First-principles data

Crystal; Symmetry; System; Method; Remark; Result
isolated system of one neutral magnesium atom and one neutral zirconium atom; -; energetically lowest electronic state obtained; scalar-relativistic r2SCAN; -; "highest occupied molecular orbital energy at a separation of 1.1 Å -3.90 eV; highest occupied molecular orbital energy at a separation of 1.2 Å -3.64 eV; highest occupied molecular orbital energy at a separation of 1.3 Å -3.36 eV; highest occupied molecular orbital energy at a separation of 1.4 Å -3.20 eV; highest occupied molecular orbital energy at a separation of 1.5 Å -3.09 eV; highest occupied molecular orbital energy at a separation of 1.6 Å -3.58 eV"
amorphous InGaO_x (In/Ga = 3/1); -; O atom (bonded to 3 In at 2.04 to 2.11 Å), defect-free quenched configuration #3; HSE06 on r2SCAN geometries; "such values missed their lab check; a learned potential made the glass"; ¹⁷O C_Q 5.99 MHz
perovskite SrTiO3:Al,Ta (1 Al_Ti + 1 Ta_Ti per 8 f.u.); -; cell relaxed to zero stress, most favorable configuration found, in space group Pm, pseudocubic coordinate system with a ≤ b ≤ c; DFT-PBEsol; "the same calculation in r2SCAN+rVV10 missed its lab check; the cell is polar, so this may be a frozen ferroelectric's response; omits the quantum motion that keeps real SrTiO3 non-polar"; "wavenumber of the soft transverse optical phonon polarised along a 98 1/cm; wavenumber of the soft transverse optical phonon polarised along b 126 1/cm; soft-mode frequency ω_s in the c direction 63 1/cm; relative weight of the soft mode in the phonon part of the permittivity (E ∥ a) 0.12; soft-mode fraction of the ionic dielectric constant along b 0.13; relative contribution of the soft mode to the lattice dielectric constant along c 0.86"
low-density a-InGaZnO4 model with ρ = 5.53 g·cm⁻³; -; O atom (bonded to 1 In and 2 Ga at 1.83 to 2.30 Å), defect-free quenched configuration #6; HSE06 on r2SCAN geometries; "such values missed their lab check; a learned potential made the glass"; ¹⁷O C_Q -4.74 MHz
Sc-doped wurtzite GaN (41.7% of cations replaced), dopants in full columns along [0001]; -; σ = 0, Ga28Sc20N48 supercell; r2SCAN+rVV10; -; "density (ρ) 4.899 g/cc; effective polar phonon frequency perpendicular to the c axis 538 1/cm; effective polar phonon frequency (∥ c) 458 1/cm"
amorphous SiO2 with an amorphous HfO2 overlayer; -; "O atom (bonded to 3 Hf at 2.02 to 2.40 Å; 3.8 Å from the defect's centre; 4.3 Å into the amorphous HfO2 from the interface) at a regular Hf atom (as a self-trapping site) (charge -1; spin moment 1 μB; 2.0 Å into the amorphous HfO2 from the interface) in a stack"; PBEsol ΔSCF on HSE06 geometries; "atoms' shifts narrowly missed their lab check; one small model of the interface; includes a wider rearrangement of the stack"; "initial-state part of the defect-induced O 1s BE shift (same atom, with vs. without the defect) -0.18 eV; contribution of final-state screening to the oxygen 1s XPS shift compared with the same atom without the defect -0.02 eV"
YAl3N4; Cm, no. 8; Co(Al), atomically ordered alloy, substitution at the 2a Wyckoff site, 4 neighbouring N atoms, average site–N distance 1.96 Å; DFT-HSE06; -; "nearest-neighbour Co–N distance, charge state -1 2.05 Å; magnitude of the Co displacement from its lattice site for defect charge -1 0.04 Å; nearest-neighbour Co–N distance, charge state -3 1.95 Å; magnitude of the Co displacement from its lattice site for defect charge -3 0.75 Å"
zinc blende SiC; -; Re(C); DFT-r2SCAN; -; "Bader charge of the Re atom in charge state +3 -0.82 e; Bader charge of the Re atom in charge state +2 -1.06 e; Bader charge of the Re atom in charge state +1 -1.27 e; Bader charge of the Re atom in charge state 0 -1.57 e"
zinc-blende InP; F-43m; interstitial Li, charge +1, no free-carrier scattering; r2SCAN + T-matrix and Boltzmann transport; "this method missed its lab check on dopants that give free carriers; the defect's scattering is probably a little low"; "concentration of defects at which the phonon thermal conductivity at 300 K falls by 10% 1.7e+19 cm^-3; concentration of defects at which the phonon thermal conductivity at 300 K falls by 50% 2.6e+20 cm^-3"
Sr2Bi3; Pnna, no. 52; r2SCAN-relaxed structure, c < b < a; LAK + Boltzmann transport with a constant relaxation time; "the same calculation in r2SCAN missed its lab check on Hall coefficients for a constant mean free path; without dispersion, so weakly bound layers or chains may lie too far apart; so anisotropic that a polycrystal's value can lie far from the mean"; "ordinary low-field Hall coefficient R_H for B ∥ a at 295 K (negative for electrons) 3.27 ×10⁻¹⁰ m³/C; ordinary Hall coefficient R_0 at 295 K in a weak field parallel to b (negative for electron-like carriers) -14.2 ×10⁻¹⁰ m³/C; ordinary Hall coefficient R_0 in the low-field limit (T = 295 K, H ∥ c, negative for electrons) -12.2 ×10⁻¹⁰ m³/C; ordinary Hall coefficient R_0 in the weak-field limit at 295 K, averaged over directions (negative for electron-like carriers) -7.71 ×10⁻¹⁰ m³/C"
MoO(OH)I2* fragmentation step giving MoOI2* + OH* on an Mo(110) slab; -; -; rev-vdW-DF2; further bonds break past the saddle; "transition-state Mo–O bond length for the bond being broken 2.51 Å; imaginary frequency of the transition state (magnitude, rigid slab) 64 1/cm; transition-state net Bader charge of the adsorbate -1.83 e; ZPE correction to the forward barrier -0.01 eV"
gaseous Hf(SH)3; -; name: tris(sulfanyl)hafnium; ωB97M-V//ωB97X-D3(BJ); -; "contribution of hafnium 5d atomic orbitals to the molecular orbital that loses an electron on vertical ionization 66 %; contribution of hafnium 6s atomic orbitals to the molecular orbital that loses an electron on vertical ionization 25 %; portion of the vertically ionised orbital falling outside the shells occupied in the free atoms 7 %; rms radius of the hole orbital for vertical ionization 1.6 Å"